Computed values

- ZrNb₅ [P2/m]: DFT (PBE) smallest first-neighbour distance of zirconium 2.936 Å, longest center-to-vertex distance in the Zr coordination polyhedron 3.420 Å